Computed values

crystal, space group, case, method, remark, result
Ru(EtCp)2 adsorbed on bare amorphous InGaZnO4, -, "not dissociated, surface concentration 0.86E14 cm-2", r2SCAN+rVV10, "one small patch, and a learned potential made the glass; a bond of the surface opens", deformation energy of the surface 1.52 eV; deformation energy of the adsorbate 0.27 eV; interaction energy of the deformed adsorbate and surface -3.53 eV; nonlocal dispersion term of the adsorption energy -0.63 eV
amorphous SiO2 with 4.1 OH per nm², -, "reaction O-H* + Hf(NMe2)4 → O-Hf(NMe2)3* + HNMe2 (Hf(NMe2)4 = tetrakis(dimethylamido)hafnium) at a full inhibitor layer of acetic acid (bound by AcOH + OH* → C2H3O2* + H2O; 3.4 per nm²), 1.45 nm² cell", HSE06-D3(BJ)//r2SCAN+rVV10, "not checked against measurements; from a constrained structure, not a true saddle; one patch of a glass that a learned potential made; the slab has a lower form", transition-state energy (relative to the separated reactants) 0.30 eV; activation barrier (from the adsorbed state) 1.27 eV
BaMg2Pb2, P4/nmm, r2SCAN structure, hybrid DFT (HSE06), -, "product ρλ of resistivity and mean free path (constant mean free path, along a) 21.4 ×10⁻¹⁶ Ω m²; product ρλ of resistivity and mean free path (constant mean free path, along c) 544 ×10⁻¹⁶ Ω m²; product ρλ of resistivity and mean free path (constant mean free path, from the conductivity's mean over directions) 31.5 ×10⁻¹⁶ Ω m²"
cubic Al, "Fm-3m, #225", "loosely packed step along the [11-2] direction on the (111) facet, unreconstructed monatomic step, vicinal (354) surface, terrace width 11.4 Å, averaged over Al atoms with coordination number 9 (cutoff 3.41 Å)", DFT-PBEsol, -, outward displacement from the bulk site (normal to the vicinal surface) 0.03 Å; mean change in its bond lengths from the bulk -0.3 %
the aqueous cleavage of the Ge-Si bond of GeHF2-SiH3 (a cluster model of SiGe) by water, -, "3 further explicit waters, in pure water, an alternative to the lowest path found, associative path", LC-ωPBE-D3(BJ)/SMD//B3LYP-D4, "this method missed its lab check; rough, as a constrained structure stands in for a saddle; ωB97M-V's barriers for Ge and SiGe are far above those from measured etch rates", Gibbs energy barrier at 25 °C (largest rise from the reactants or any minimum reached first) 185.4 kJ/mol
bare TiN(100), -, "ordered monolayer of the thiol C18H38S (R-SH → RS* + ½ H2, R = octadecyl), 4.48 molecules per nm², 2 per cell", optB88-vdW on rev-vdW-DF2 geometries, this kind of calculation missed its lab check; such changes were mostly too negative; noisy by about 0.05 eV, change in work function on coating 0.92 eV
orthorhombic PtSi(100) slab, "Pnma, #62", "outer planes as cut: Pt/Pt/Si/Si at depths of 0.0/0.1/1.0/1.9 Å, axes: 5.7 × 3.6 × 6.0 Å", rev-vdW-DF2, not checked against measurements, surface energy (at mid-range chemical potentials) 1.94 J/m2; surface energy (Si-poor limit) 1.74 J/m2; surface energy (Si-rich limit) 2.13 J/m2
"2,2,6,6-tetramethyl-3,5-heptanedione (enol) adsorbed on hydroxylated α-Al2O3(0001), with 15.3 bridging OH per nm²", -, "not dissociated, surface concentration 0.73E14 cm-2", HSE06-D3//r2SCAN+rVV10, not checked against measurements, adsorption energy (negative if bound) -1.07 eV
"initially bare Si0.5Ge0.5(100), with buckled dimers (p(2×2)), after adsorbing 4.9 HF per nm²", -, cell area 1.23 nm², r2SCAN+rVV10, "a rebuilt layer, which a real surface needn't reach; one random arrangement of the alloy", "mean Bader charge before the modification (surface Ge bonded to 1 H of the added atoms) -0.01 e; mean Bader charge after the modification (surface Ge bonded to 1 H of the added atoms) 0.21 e; mean length of the intact back bonds to Ge, Si before the modification (surface Ge bonded to 1 H of the added atoms) 2.481 Å; mean length of the intact back bonds to Ge, Si after the modification (surface Ge bonded to 1 H of the added atoms) 2.434 Å"
an isolated pair of neutral Ga atoms, -, "lowest electronic state found, classical scattering by the repulsive part of the potential, by centre-of-mass energy", scalar-relativistic MP2, not checked against measurements, momentum-transfer cross section (at 100 eV) 3.64 Å²; momentum-transfer cross section (at 300 eV) 2.33 Å²
clean β-Mo2N(001) with an adsorbed F atom, -, θ = 0.69 nm⁻², r2SCAN+rVV10, "the surface is metastable, as it has a lower form; a bond of the surface opens", deformation energy of the surface 0.16 eV; interaction energy of the deformed adsorbate and surface -5.46 eV; nonlocal dispersion term of the adsorption energy -0.04 eV; zero-point energy change on adsorption 0.05 eV; highest harmonic wavenumber of the adsorbate 569 cm-1
gaseous MoBr(CO)⁻, -, "quintet, anion of: bromo(carbonyl)molybdenum", ωB97X-D3(BJ), -, Mo-Br distance 2.586 Å; Mo-C distance 1.954 Å; Br-Mo-C angle 180 degrees
reactant complex of the gas-phase reaction MoO2Br2 + Si(OCH3)(OSiH3)3 → MoO2(OSi(OSiH3)3)Br + CH3Br, -, singlet; second reactant: a molecular model of a methoxy group; surface modeled: silica, ωB97M-V//ωB97X-D3(BJ), not checked against measurements, enthalpy at 298 K relative to the separated reactants -49.8 kJ/mol
amorphous 4:2:3 indium-gallium-zinc oxide, -, "O atom (bonded to 2 In and 2 Zn; 2.87 Å from the defect) at an O vacancy holding one H (charge -1; as H on metal; the missing O was bonded to 3 In and 1 Zn; nearest metals In at 1.9 Å, In at 2.2 Å, In at 2.2 Å, In at 2.4 Å and Zn at 2.9 Å)", HSE06 on r2SCAN geometries, "such values missed their lab check; a learned potential made the glass; it may ionize in a larger cell; metals trap two of the electrons, and in HSE06 such forms are almost never as stable as charge +1; the sign means little, as η is near 1", quadrupole coupling C_Q of ¹⁷O -2.51 MHz
atomic Ru adsorbed on Ru(10-15), -, -, optB88-vdW//rev-vdW-DF2, the same calculation in rev-vdW-DF2 missed its lab check, formation energy (against Ru(s)) 0.39 eV
ZB GaAs, -, "V_{As}-N_{As} associate, charge 0, spin 1/2, about C1 symmetry, nucleus: Ga with 3 As at 2.49 to 2.60 Å and 1 Ga at 2.90 Å, 4.12 Å from the atom with the most spin", DD-PBE0 on HSE06 geometries, this charge is never the stable one, net spin on the atom (in its Voronoi cell) 0.038 electrons
tetragonal (P42/nmc) Hf0.5Zr0.5O2 with Pb on 3.12% of the cation sites and compensating vacancies on 1.56% of the O sites, -, "stress-free, one quasi-random Zr16Hf15PbO63 cell", HSE06 on r2SCAN+rVV10 geometries, not checked against measurements, highest filled level relative to the polar Pca21 phase's (aligned at the anions) 0.18 eV; lowest empty level relative to the polar Pca21 phase's (aligned at the anions) 0.33 eV
the gas-phase reaction SeH(OMe) → SeH2 + HCHO, -, -, PBE0-D3(BJ), not checked against measurements, reaction enthalpy at 298 K -9.7 kJ/mol; reaction entropy at 298 K and 1 bar 138 J/(mol K)
"Rh/InSe monolayer with one upper-face Se monovacancy (one Rh atom, no substrate)", -, -, HSE06+rVV10 on r2SCAN+rVV10 geometries, the same calculation in r2SCAN+rVV10 missed its lab check, "binding energy (at its deepest site, against the free atom, positive if bound) 5.93 eV; energy relative to the free atom (at the transition state for passing through) -2.70 eV; energy relative to an adatom on the pristine sheet (at its deepest site) -2.85 eV; energy relative to an adatom on the pristine sheet (at the transition state for passing through) 0.39 eV"
amorphous 3:1:1 indium-gallium-zinc oxide, -, "O atom (bonded to 3 In and 1 Ga; 2.70 Å from the defect) at an O vacancy holding one H (charge +1; as H on metal; the missing O was bonded to 3 In; nearest metals In at 2.0 Å, In at 2.1 Å, In at 2.2 Å, In at 3.2 Å and Ga at 3.6 Å)", HSE06 on r2SCAN geometries, such values missed their lab check; a learned potential made the glass, quadrupole coupling C_Q of ¹⁷O 1.85 MHz
β-Si3N4, -, "B_{i}, N_defect = 1e20 cm^-3, charge state +1, free-carrier scattering omitted", r2SCAN + T-matrix and Boltzmann transport, this method missed its lab check on dopants that give free carriers; the defect's scattering is probably a little low; this method makes the pure crystal's conductivity far too high, mean phonon-defect scattering rate from the force-constant change alone (2 THz) 0.79 ns⁻¹; mean phonon-defect scattering rate from the force-constant change alone (3 THz) 14 ns⁻¹; mean phonon-defect scattering rate from the force-constant change alone (4 THz) 14 ns⁻¹; mean phonon-defect scattering rate from the force-constant change alone (6 THz) 100 ns⁻¹; mean phonon-defect scattering rate from the force-constant change alone (8 THz) 110 ns⁻¹; mean phonon-defect scattering rate from the force-constant change alone (12 THz) 130 ns⁻¹
wurtzite AlN, "P63mc, #186", "interstitial molybdenum (Mo_{i}) diffusion, path: the lowest for long-range travel within one plane, charge +2", DFT (r2SCAN), the supercell may bias an open shell's anisotropy; not checked against measurements, lowest principal value of the saddle's elastic dipole less the ground state's orientation average (positive if it expands the crystal) -7.2 eV; middle principal value of the saddle's elastic dipole less the ground state's orientation average (positive if it expands the crystal) 0.6 eV; highest principal value of the saddle's elastic dipole less the ground state's orientation average (positive if it expands the crystal) 7.5 eV
hexagonal Os, "P63/mmc, #194", "freestanding 1.73-nm-thick (0001)-oriented thin film, thickness of 8 atomic planes", DFT (r2SCAN), -, density of states at the Fermi level 0.749 states/(eV atom)
gas-phase reaction SiH3N(C(CH3)(NCH3))(CH3) → SiHN(C(CH3)(NCH3))(CH3) + H2, -, -, r2SCAN+rVV10//PBE0-D3(BJ), not checked against measurements, reaction enthalpy at 298 K 116.9 kJ/mol